Computed values

splitting of adsorbed SiF2 into adsorbed SiF and one fluorine adatom on the silicon-terminated (210) face of HfSi (axis lengths b < c < a) / optB88-vdW//rev-vdW-DF2 (remark: the same calculation in rev-vdW-DF2 missed its lab check) / forward barrier Ea,fwd, referenced to the adsorbed reactant: 0.26 eV / saddle-point energy with respect to the gaseous reactant: -1.61 eV
amorphous In-Ga-Zn-O (In:Ga:Zn = 2:3:1), Ga atom (bonded to 4 O; to 5 O without the defect; 2.20 Å from the defect) at an O vacancy (charge +2; the missing O was bonded to 2 In and 2 Ga; nearest metals Ga at 2.2 Å, In at 2.4 Å, In at 2.5 Å, Ga at 3.0 Å and Ga at 3.3 Å) / r2SCAN (remark: such values missed their lab check; a learned potential made the glass) / C_Q (e²qQ/h) of ⁷¹Ga: -14.3 MHz / electric field gradient asymmetry parameter: 0.46
amorphous In-Ga-O with In:Ga = 2:1, In atom (bonded to 6 O at 2.08 to 2.36 Å) (the higher in coupling of 2 such), non-defective cell, melt-quench realization 4 / HSE06 on r2SCAN geometries (remark: such values missed their lab check, which had only other elements; a learned potential made the glass; the sign means little, as η is near 1) / C_Q(¹¹⁵In): 137 MHz
Cl-terminated Ge(111) with one Cl per top-layer Ge atom, etch step (*Ge)GeCl3 + *Ge-Cl → *Ge-*Ge + GeCl4(g), where the two that stay were already bonded before the step (GeCl4 leaving, with a neighbour's Cl; once the site has reacted with 2 HCl), surface area of 1.25 nm² per cell / r2SCAN+rVV10 (remark: this method missed its lab check on barriers; includes the strain of a crowded layer; its electronic state is in doubt) / activation barrier: 0.40 eV / maximum energy climb along the path through desorption, from any state to a later one: 0.47 eV
α-quartz SiO2(10-10) covered with vicinal silanols at a density of 7.6 nm⁻², band of the umbrella of CH3 bonded to Si (3 modes per cell) at the reacting site after the step O-H* + SiMe3(NMe2) → O-SiMe3* + HNMe2, in-plane cell area of 1.3 nm² / r2SCAN+rVV10 (remark: such values missed their lab check in r2SCAN+rVV10; the product may have lower forms) / minimum harmonic wavenumber among the band's modes: 1267 cm^-1 / harmonic vibrational frequency of the band's highest mode: 1278 cm^-1 / harmonic vibrational wavenumber for light polarised along the surface normal: 1276 cm^-1 / harmonic vibrational frequency (E ∥ surface): 1269 cm^-1
alpha-Al2O3, (Mg_Al–Hf_Al) defect complex, charge -1, spin 1/2, about C3 symmetry, nucleus: O with 4 Al at 1.86 to 1.98 Å, 3.37 Å from the atom with the most spin, mean of 3 alike / HSE06 / ¹⁷O A_iso: -18.1 MHz / ¹⁷O anisotropic HFCC A_aniso (A∥ = A_iso + 2A_aniso): -1.50 MHz / ¹⁷O quadrupolar coupling constant CQ: 2.30 MHz / asymmetry parameter η: 0.37 / spin density integrated over the atom's Voronoi cell: 0.027 electrons / PAW-sphere s spin population of the atom: 0.002 electrons
monoclinic HfO2 (P21/c), La on Hf's site next to W on Hf's site, charge -1, spin 1, about C1 symmetry, nucleus: O with 2 Hf at 2.05 to 2.09 Å and 1 W at 2.08 Å, 2.08 Å from the atom with the most spin / PBEsol on HSE06 geometries / ¹⁷O A_iso: 2.94 MHz / ¹⁷O anisotropic HFCC A_aniso (A∥ = A_iso + 2A_aniso): -2.48 MHz / ¹⁷O quadrupolar coupling constant CQ: -2.87 MHz / spin density integrated over the atom's Voronoi cell: 0.085 electrons
Al(N(CH3)2)2(iPr-amd) adsorbed on Al/Cu-terminated η2-CuAl(001) (axes b < c < a), iPr-amd: N,N'-diisopropylacetamidinate / optB88-vdW//rev-vdW-DF2 (remark: the same calculation in rev-vdW-DF2 missed its lab check on binding energies) / harmonic Gibbs free energy of adsorption at 10 Pa and 200 °C: -0.92 eV / harmonic Gibbs free energy of adsorption at 10 Pa and 300 °C: -0.55 eV / harmonic Gibbs free energy of adsorption at 10 Pa and 400 °C: -0.19 eV
HCHO/Rh(111) (methylcyclopentadienyl precoverage 1.9 nm⁻²), in-plane cell area 1.57 nm² / RPBE//rev-vdW-DF2 (remark: the same calculation in rev-vdW-DF2 missed its lab check on clean surfaces; the clean surface's cell may differ in width) / change in adsorption energy relative to the clean surface (positive = weaker binding): 0.03 eV
OsAl (Pm-3m), Os randomly substituted for Al, defect concentration 6.1 per 100 sites overall, 12% on the Al sublattice, FM starting configuration, frozen lattice, orientationally averaged, 1/ρ = 1/ρ_↑ + 1/ρ_↓ / r2SCAN + Kubo-Greenwood on PBEsol geometries (remark: spin mixing could raise it; spin-orbit coupling, which is left out, would probably raise it; some moments ended antiparallel, which may not be the lowest order; this functional tends to overestimate metals' moments; relaxed without spin) / ρ_res: 47.7 μΩ cm / ratio of residual resistivity ρ0 to defect content: 7.8 μΩ cm per % of sites
bixbyite In2O3 (Ia-3), Ga on In's site next to N on O's site, charge 0, spin 1/2, on the In site with 6 O at a mean 2.19 Å, about C1 symmetry, nucleus: N with 1 Ga at 2.00 Å and 3 In at 2.18 to 2.49 Å, part of the defect and with the most spin / DD-PBE0 on HSE06 geometries / isotropic ¹⁴N hfcc: 24.2 MHz / ¹⁴N dipolar HFCC A_dip (A∥ = A_iso + 2A_dip): 37.0 MHz / ¹⁴N NQCC: 4.95 MHz / spin density integrated over the atom's Voronoi cell: 0.836 electrons
rhombohedral perovskite LaAlO3, sulfur interstitial migration, path: the lowest for long-range travel along one line, charge +2 / HSE06 (remark: rough, as the host's stress is far from linear; a rival form or path lies close; an unconfirmed saddle; not checked against measurements) / lowest eigenvalue of the saddle-point elastic dipole tensor relative to the orientation-averaged ground state (positive for lattice expansion): -0.2 eV / middle principal value of the elastic dipole difference between the transition state and the orientational average of the ground state, positive for expansion: 2.5 eV / largest eigenvalue of ΔPij = Pij(saddle) − ⟨Pij(ground state)⟩ averaged over orientations (positive for lattice expansion): 12.5 eV
aqueous cleavage of the Ge-Si bond of Ge(OH)-Si at a corner of a ten-atom cage cut from silicon and capped with H, as on a (111) face, with Si elsewhere (a cluster model of SiGe) by OH⁻, 3 additional explicit H₂O, etchant at 1 mol L⁻¹, associative reaction path / LC-ωPBE-D3(BJ)/SMD//B3LYP-D4 (remark: this method missed its lab check; ωB97M-V's barriers for Ge and SiGe are far above those from measured etch rates) / Gibbs free energy barrier at 25 °C (largest rise from the reactants or any preceding minimum): 112.4 kJ/mol / base-10 logarithm of the per-bond Eyring rate in s⁻¹ at 25 °C and an etchant concentration of 1 mol L⁻¹: -6.9
dissociation of adsorbed CH3OH to adsorbed CH3 and OH on the Ru(0001) surface with CH2CHCH2 preadsorbed at a coverage of 2.9 nm⁻², in-plane cell area 1.02 nm² / RPBE//rev-vdW-DF2 (remark: the program warned about an electronic state; a lower path, on which other bonds change too, may exist; it binds differently on the clean surface) / coverage-induced shift of the transition-state energy from its clean-surface value, both relative to the gas phase: 0.27 eV
extra silver atom in a bond-switched, ordinary-density glassy SiO2 model, charge state -1, averaged over the lowest-energy site in each cell / r2SCAN (remark: the glass is a bond-switching model) / QB(Ag): -0.08 e / net spin moment: 0.0 μ_B
entrance-channel complex of the gas-phase ScH2Br + SiH4 → ScH3 + SiH3Br exchange reaction, singlet state / PW6B95-D3(BJ)//ωB97X-D3(BJ) (remark: not checked against measurements) / H(298 K) − ΣH(free reactants, 298 K): -41.1 kJ/mol
diamond cubic Si (Fd-3m), (Cu_i–Ge_Si) defect complex, M_tot = 0 μ_B at q = +1, M_tot = 1 μ_B at q = 0 / r2SCAN (remark: depends on the cell's size) / offset ΔQ of the potential energy curve minima for charge states +1 and 0: 0.25 amu^½ Å / largest shift in atomic position between the relaxed +1 and 0 charge states: 0.01 Å
the reaction SiH2Cl2* → SiHCl2* + H* on Si-terminated TaSi2(10-12) precovered with 3.9 N(CH3)2 per nm², 1.53 nm² cell / harmonic transition-state theory on optB88-vdW//rev-vdW-DF2 (remark: the same calculation in rev-vdW-DF2 missed its lab check on clean surfaces' barriers; the layer rearranges into a higher form than its reference, and a lower one may exist; getting through the layer probably has a higher barrier) / log10 of the reactive uptake coefficient at 300 °C, excluding site blocking by the layer: -3.7
the gas-phase silylation Ti(CH3)2Cp2 + SiH4 → Ti(SiH3)(CH3)2Cp + CpH / transition-state theory with Eckart tunneling on r2SCAN-D4//ωB97X-D3(BJ) (remark: not checked against measurements; part of the path wasn't followed, so the barrier may be higher) / decadic logarithm of the reaction rate constant in cm³ per molecule per second at 100 °C in the high-pressure limit: -43.8 / decadic logarithm of the reaction rate constant in cm³ per molecule per second at 200 °C in the high-pressure limit: -37.7 / decadic logarithm of the reaction rate constant in cm³ per molecule per second at 300 °C in the high-pressure limit: -33.7 / decadic logarithm of the reaction rate constant in cm³ per molecule per second at 400 °C in the high-pressure limit: -30.8
bare Au(111) surface, reaction H2 → H* + H* (dissociative adsorption), A = 1.16 nm² per surface cell / r2SCAN+rVV10 / TS bond length of the H–H bond that is cleaved: 1.28 Å / lower bound on ν‡ (imaginary mode, absolute value): 918 cm^-1
near-interface V_Si in the HfO2/SiO2/Si(001) gate stack, site coordinated to 4 Si in the Si layer, 4.4 Å below its upper (001) interface with SiO2 (interface 1) / HSE06 (remark: one site in one model) / net magnetic moment (spin only) in charge state -1: 1 μ_B / shortest Si-Si distance across the vacancy in charge state -1: 2.72 Å / highest Hirshfeld atomic spin density, on Si, q = -1: 0.48 μ_B
aqueous conversion of [Hf(C6H4O2)2(OH)(H2O)2]⁻ (pentagonal bipyramidal, singlet, ligand bound by 4 phenolic O) to [Hf(C6H4O2)(C6H5O2)(OH)2(H2O)]⁻ (octahedral, singlet, ligand bound by 3 phenolic O, protonated at phenolic O), balanced by liquid water; ligand, in any protonation state: catecholate / ωB97M-V/SMD//B3LYP-D4 with no outer waters (remark: not checked against measurements) / standard free energy change ΔG° at 25 °C: 11.2 kJ/mol
1,3-cyclohexadiene dissociation (C6H8* → cyclo-CH2CHCHCHCHCH* + H*) on Ir(100), chd: 1,3-cyclohexadiene / RPBE//rev-vdW-DF2 / forward barrier Ea,fwd, referenced to the adsorbed reactant: 0.24 eV / saddle-point energy with respect to the gaseous reactant: -1.12 eV
amorphous Ga-Zn oxide (Ga:Zn = 1:5), O atom (bonded to 1 Ga and 3 Zn; 2.73 Å from the defect) at an O vacancy (charge 0; the missing O was bonded to 1 Ga and 2 Zn; nearest metals Zn at 1.6 Å, Zn at 1.6 Å, Ga at 2.4 Å, Zn at 2.7 Å and Zn at 2.8 Å) / r2SCAN (remark: not checked against measurements; a learned potential made the glass; with the core hole its sign may differ) / ΔEB(O 1s, initial state) with respect to the pristine-film O average: 0.07 eV / ΔEB(O 1s, initial state) with respect to the same site in the defect-free cell: 0.24 eV
aqueous-phase scission of the silicon–oxygen bond in Si(OH)3-OSi(OSiH3)3 (a molecular model for SiO2) by H3PO4, associative alternative to the lowest reaction path identified, at 1 M etchant with 3 more explicit waters / LC-ωPBE-D3(BJ)/SMD//B3LYP-D4 (remark: this method missed its lab check) / Gibbs free energy barrier at 25 °C (largest rise from the reactants or any preceding minimum): 67.6 kJ/mol
wurtzite ZnO (P63mc), Sb on Zn's site, charge +2, 1 unpaired electron / HSE06 / d(Sb–O) for the 3 closest O atoms: 1.98 Å / Sb–O stretching force constant for the 3 nearest O neighbors: 14.6 eV/Å² / Sb–O distance (4th nearest O atom): 2.00 Å / spring constant along the line from antimony to the 4th closest oxygen atom: 13.3 eV/Å²
single manganese adatom at an A-type step, with its square microfacet, on Cu(111) / r2SCAN+rVV10 / ΔE(terrace → step foot): -0.637 eV
near-interface In_Si in a-SiO2/a-InGaZnO4 (model 2), 3.0 Å from interface 1 in a-SiO2, coordinated by 4 O / TASK (remark: one site in one model; one charge is only metastable; the same calculation in HSE06 missed its lab check) / E(0/-1) − EV, with EV of amorphous InGaZnO4: -0.06 eV
Al(CH3)2F(ads) on Pt(111) / r2SCAN+rVV10//rev-vdW-DF2 (remark: the same calculation in rev-vdW-DF2 missed its lab check; a bond is so stretched that an adsorbate may be little more than its pieces) / adsorption energy E_ads (negative = bound): -2.92 eV / formation energy referenced to solid Al and gas-phase CH4, HF and H2: -2.91 eV
substitutional P on Co sites at the Σ11 (113)[1-10] symmetric tilt grain boundary of fluorite-type CoSi2, A = 0.94 nm² per solute / PBEsol (remark: not checked against measurements; the fracture surfaces are metastable) / Rice-Wang change in work of separation per solute atom, solute left in its as-cleaved position (negative if embrittling): -0.70 eV
[HfCl3(H2O)4]⁺(aq) + Cl⁻(aq) ⇌ [HfCl4(H2O)2](aq) + 2 H2O / DLPNO-CCSD(T)/CBS//B3LYP-D4 plus ωB97M-V/SMD solvation with no outer waters (remark: the same calculation in ωB97M-V/SMD missed its lab check; the method's mean absolute error on like measurements is 9.5 log units) / common logarithm of the equilibrium binding constant at 25 °C: 11.1
amorphous Si3N4 with 4.3 NH2 and 4.3 NH per nm², etch step (*N)2(*NH)SiF + HF(g) + HF(g) → (*N)(*NH)SiF2 + *NH + HF(g) (HF breaking the Si-N back bond (to *N), with a second HF as the proton's relay), at the Si that starts bonded to F at 1.61, N at 1.70, N at 1.78 and N at 1.82 Å, whose 1.78 Å bond breaks, 1.16 nm² cell / r2SCAN+rVV10 (remark: not checked against measurements; one patch of a glass that a learned potential made; one site of one small amorphous model; the surface is metastable, as it has a lower form) / reaction energy ΔE at the most favourable site found (isolated reactants to isolated products): -2.25 eV